DFT results

compound & space group & method & result \\
\hline
Tl$_3$Sc$_2$SbS$_6$ & C2/m, no. 12 & r2SCAN shifted to the HSE06 gap & refractive index at long wavelengths 3.15; electronic permittivity 9.90; refractive index at 589 nm 3.73; birefringence at long wavelengths 0.032; birefringence at 589 nm 0.336; onset of direct absorption at 1 per μm 1.60 eV \\
Sc2OCl3 & C2/m & r2SCAN+rVV10 shifted to the HSE06 gap & refractive index at long wavelengths 2.52; electronic permittivity 6.35; refractive index at 589 nm 2.32; birefringence at long wavelengths 0.054; birefringence at 589 nm 2.085; onset of direct absorption at 1 per μm 1.45 eV \\
RbSrGaF$_6$ & P312, no. 149 & r2SCAN shifted to the HSE06 gap & refractive index at long wavelengths 1.37; electronic permittivity 1.89; refractive index at 589 nm 1.38; birefringence at long wavelengths 0.016; birefringence at 589 nm 0.017; Abbe number 100 \\
Ba$_3$OSe$_2$ & C2/c, no. 15 & r2SCAN+rVV10 shifted to the HSE06 gap & refractive index at long wavelengths 2.11; electronic permittivity 4.46; refractive index at 589 nm 2.21; birefringence at long wavelengths 0.024; birefringence at 589 nm 0.031; Abbe number 15 \\
C17H17N3OS & P-1 & r2SCAN+rVV10 shifted to the HSE06 gap & refractive index at long wavelengths 1.91; electronic permittivity 3.66; refractive index at 589 nm 2.06; birefringence at long wavelengths 0.539; birefringence at 589 nm 0.793; onset of direct absorption at 1 per μm 3.00 eV \\
NH$_4$CN$_7$ & P2$_1$, no. 4 & r2SCAN+rVV10 shifted to the HSE06 gap & refractive index at long wavelengths 1.78; electronic permittivity 3.18; refractive index at 589 nm 1.82; birefringence at long wavelengths 0.624; birefringence at 589 nm 0.684; Abbe number 28 \\
RbEuPS$_4$ & P2$_1$/m, no. 11 & r2SCAN+rVV10 shifted to the HSE06 gap & refractive index at long wavelengths 2.08; electronic permittivity 4.34; refractive index at 589 nm 2.21; birefringence at long wavelengths 0.082; birefringence at 589 nm 0.139; onset of direct absorption at 1 per μm 2.33 eV \\
ZnPo & P63mc & r2SCAN+rVV10 shifted to the HSE06 gap & refractive index at long wavelengths 3.23; electronic permittivity 10.5; refractive index at 589 nm 3.41; birefringence at long wavelengths 0.033; birefringence at 589 nm 0.025; onset of direct absorption at 1 per μm 0.63 eV \\
ordered Ba$_{0.25}$Ca$_{0.75}$F$_2$ & Pm$\bar{3}$m, no. 221 & r2SCAN shifted to the HSE06 gap & refractive index at long wavelengths 1.48; electronic permittivity 2.19; refractive index at 589 nm 1.49; Abbe number 99; onset of direct absorption at 1 per μm 9.07 eV; theoretical onset above band gap 0.49 eV \\
KInF$_4$ & Pnma, no. 62 & r2SCAN shifted to the HSE06 gap & refractive index at long wavelengths 1.42; electronic permittivity 2.02; refractive index at 589 nm 1.43; birefringence at long wavelengths 0.017; birefringence at 589 nm 0.018; Abbe number 80 \\
Cs2LiMnS4 & Fddd & r2SCAN+rVV10 shifted to the HSE06 gap & refractive index at long wavelengths 2.25; electronic permittivity 5.08; refractive index at 589 nm 2.67; birefringence at long wavelengths 0.056; birefringence at 589 nm 0.660; onset of direct absorption at 1 per μm 1.93 eV \\
Ba$_3$PbV$_4$O$_{14}$ & P$\bar{1}$, no. 2 & r2SCAN shifted to the HSE06 gap & refractive index at long wavelengths 2.00; electronic permittivity 3.99; refractive index at 589 nm 2.05; birefringence at long wavelengths 0.067; birefringence at 589 nm 0.078; Abbe number 25 \\
Li$_2$Fe$_2$NpO$_6$ & C2/m, no. 12 & r2SCAN+U shifted to the HSE06 gap & refractive index at long wavelengths 2.34; electronic permittivity 5.47; refractive index at 589 nm 2.43; birefringence at long wavelengths 0.266; birefringence at 589 nm 0.553; onset of direct absorption at 1 per μm 1.81 eV \\
KInCl$_2$F$_2$ & P4/mmm, no. 123 & r2SCAN shifted to the HSE06 gap & refractive index at long wavelengths 1.57; electronic permittivity 2.46; refractive index at 589 nm 1.59; birefringence at long wavelengths 0.106; birefringence at 589 nm 0.117; Abbe number 45 \\
RbMnAsO & Pmc2$_1$, no. 26 & r2SCAN shifted to the HSE06 gap & refractive index at long wavelengths 4.26; electronic permittivity 18.1; birefringence at long wavelengths 3.087; birefringence at 589 nm 0.657; onset of direct absorption at 1 per μm 0.67 eV; theoretical onset above band gap 0.03 eV \\
NiHfAsO$_6$ & P4$_2$nm, no. 102 & r2SCAN+U shifted to the HSE06 gap & refractive index at long wavelengths 2.68; electronic permittivity 7.21; refractive index at 589 nm 2.88; birefringence at long wavelengths 0.309; birefringence at 589 nm 0.493; onset of direct absorption at 1 per μm 1.65 eV \\
SrSn(AsO$_4$)$_2$ & P$\bar{3}$, no. 147 & r2SCAN shifted to the HSE06 gap & refractive index at long wavelengths 1.76; electronic permittivity 3.11; refractive index at 589 nm 1.79; birefringence at long wavelengths 0.026; birefringence at 589 nm 0.027; Abbe number 47 \\
CsFeCr$_2$O$_8$ & C2/m, no. 12 & r2SCAN+U shifted to the HSE06 gap & refractive index at long wavelengths 2.04; electronic permittivity 4.16; refractive index at 589 nm 2.16; birefringence at long wavelengths 0.047; birefringence at 589 nm 0.072; Abbe number 11 \\
SrPdO$_3$ & P6$_3$mc, no. 186 & r2SCAN shifted to the HSE06 gap & refractive index at long wavelengths 2.30; electronic permittivity 5.29; refractive index at 589 nm 2.42; birefringence at long wavelengths 0.294; birefringence at 589 nm 0.324; Abbe number 15 \\
NaMgMoF6 & P-31c & r2SCAN+U shifted to the HSE06 gap & refractive index at long wavelengths 1.48; electronic permittivity 2.20; refractive index at 589 nm 1.49; birefringence at long wavelengths 0.033; birefringence at 589 nm 0.035; Abbe number 67 \\
C9H14AgN3O5 & P-1 & r2SCAN+rVV10 shifted to the HSE06 gap & refractive index at long wavelengths 1.77; electronic permittivity 3.15; refractive index at 589 nm 1.85; birefringence at long wavelengths 0.311; birefringence at 589 nm 0.397; onset of direct absorption at 1 per μm 2.40 eV \\
Li$_2$TlSb & Fm$\bar{3}$m, no. 225 & r2SCAN shifted to the HSE06 gap & refractive index at long wavelengths 6.37; electronic permittivity 40.6; refractive index at 589 nm 2.46; onset of direct absorption at 1 per μm 0.63 eV; theoretical onset above band gap 0.12 eV; onset of direct absorption at 10 per μm 0.91 eV \\
Rb$_3$GaS$_3$ & C2/m, no. 12 & r2SCAN+rVV10 shifted to the HSE06 gap & refractive index at long wavelengths 1.90; electronic permittivity 3.60; refractive index at 589 nm 1.96; birefringence at long wavelengths 0.068; birefringence at 589 nm 0.079; Abbe number 21 \\
SrZnMn(PO$_4$)$_2$ & P$\bar{1}$, no. 2 & r2SCAN+U shifted to the HSE06 gap & refractive index at long wavelengths 1.69; electronic permittivity 2.86; refractive index at 589 nm 1.71; birefringence at long wavelengths 0.030; birefringence at 589 nm 0.031; Abbe number 66 \\